Calculated properties

MoAl$_{5}$ in P-1, #2, neutral vacant aluminum site (next to 10 Al and 2 Mo), 36-atom cell, Mo-rich; PET-OMat-S (machine-learned potential); formation energy E$_{f}$: 0.91 eV
CrMnB$_{2}$ in Amm2, #38, neutral manganese on the chromium site, 24-atom cell, from the pure elements; PET-OMat-S (machine-learned potential); formation energy E$_{f}$: -0.02 eV
BiInSe$_{3}$, neutral vacant indium site in a sheet, 35-atom cell, from the pure elements; MACE-MPA-0 (machine-learned potential); formation energy E$_{f}$: 3.09 eV
RuNi$_{3}$Si$_{8}$ in Cmmm, #65, neutral nickel self-interstitial, 24-atom cell, from the pure elements; DFT-LDA (remark: doubtful: it includes the strain energy of another functional's geometry); formation energy E$_{f}$: -0.31 eV
Ge$_{3}$C in P3m1, #156, neutral carbon on the germanium site (next to 3 C), 36-atom cell, C-rich; DFT (PBE); formation energy E$_{f}$: 4.71 eV
Ba$_{2}$IrO$_{4}$ in I4/mmm, #139, neutral vacant oxygen site (next to 2 Ir), 35-atom cell, from the pure elements; DFT-LDA; formation energy E$_{f}$: 3.66 eV
FeSi-type RuSi in P213, neutral H interstitial, 32-atom cell, Si-rich; optB86b-vdW (remark: doubtful: it includes the strain energy of another functional's geometry); formation energy E$_{f}$: 0.91 eV
Al$_{3}$InN$_{4}$ in P-43m, #215, neutral aluminum on the indium site, 32-atom cell, from the pure elements; DFT-LDA (remark: doubtful: it includes the strain energy of another functional's geometry); formation energy E$_{f}$: -3.15 eV
Y$_{2}$Sc$_{3}$N$_{5}$ in R-3m, #166, neutral vacant scandium site (site 1 of 2), 30-atom cell, from the pure elements; PET-OMat-S (machine-learned potential); formation energy E$_{f}$: 9.20 eV
Hf$_{3}$MoC$_{4}$ in R-3m, #166, neutral vacant carbon site (next to 6 Hf), 32-atom cell, from the pure elements; MACE-MPA-0 (machine-learned potential); formation energy E$_{f}$: 1.37 eV
argentic oxide in P4$_{2}$/mmc, #131, neutral interstitial carbon, 32-atom cell, O-rich; r2SCAN meta-GGA (remark: doubtful: it includes the strain energy of another functional's geometry); formation energy E$_{f}$: -0.42 eV
PbCd$_{4}$S$_{5}$ in C2/m, #12, neutral vacant sulfur site (next to 6 Cd), 30-atom cell, from the pure elements; DFT (PBEsol); formation energy E$_{f}$: 2.86 eV
La$_{2}$Al$_{2}$I in P6$_{3}$/mmc, #194, neutral vacant iodine site, 40-atom cell, from the pure elements; r2SCAN meta-GGA; formation energy E$_{f}$: 4.24 eV
W in Im-3m, neutral H interstitial, 32-atom cell, from the pure elements; PET-OMAD-S (machine-learned potential); formation energy E$_{f}$: 0.80 eV
TaWN$_{2}$ in Pmm2, #25, neutral interstitial hydrogen, 24-atom cell, from the pure elements; AM05 (remark: doubtful: it includes the strain energy of another functional's geometry); formation energy E$_{f}$: 1.32 eV
Co$_{3}$Al$_{2}$GeO$_{8}$ in Imm2, #44, neutral vacant oxygen site (next to 2 Al and 2 Co), 28-atom cell, from the pure elements; r2SCAN meta-GGA (remark: doubtful: it includes the strain energy of another functional's geometry); formation energy E$_{f}$: 5.22 eV
Co$_{3}$NiSi$_{8}$ in I4/mmm, #139, neutral silicon on the cobalt site (site 2 of 2), 24-atom cell, from the pure elements; rev-vdW-DF2 (remark: doubtful: it includes the strain energy of another functional's geometry); formation energy E$_{f}$: 3.10 eV
Mo$_{4}$SSe$_{4}$Te$_{3}$ in P3m1, #156, neutral vacant sulfur site, 48-atom cell, from the pure elements; r2SCAN+D3(BJ); formation energy E$_{f}$: 3.74 eV
RuCuAl$_{4}$ in P4/mmm, #123, neutral ruthenium on the copper site, 24-atom cell, from the pure elements; DFT (PBE); formation energy E$_{f}$: -1.54 eV
Pb5Se4Te in C2/m, neutral Se-on-Pb antisite (site 1 of 3), 30-atom cell, from the pure elements; DFT (PBEsol); formation energy E$_{f}$: 2.03 eV
TaNbN$_{2}$ in Amm2, #38, neutral vacant tantalum site, under +3% of biaxial strain in the (11-20) plane, 32-atom cell, from the pure elements; PET-OMAD-S (machine-learned potential); formation energy E$_{f}$: 1.88 eV
Ti$_{2}$MoAl in Fm-3m, #225, neutral vacant titanium site, 32-atom cell, from the pure elements; DFT (PBE) (remark: doubtful: it includes the strain energy of another functional's geometry); formation energy E$_{f}$: 2.88 eV
SiGe$_{3}$O$_{8}$ in Immm, #71, neutral vacant oxygen site (site 1 of 3), 36-atom cell, from the pure elements; DFT (PBE); formation energy E$_{f}$: 4.34 eV
CsSr$_{2}$AsCl$_{2}$ in P-6m2, #187, neutral strontium on the cesium site, 24-atom cell, from the pure elements; DFT (PBE) (remark: doubtful: it includes the strain energy of another functional's geometry); formation energy E$_{f}$: 1.52 eV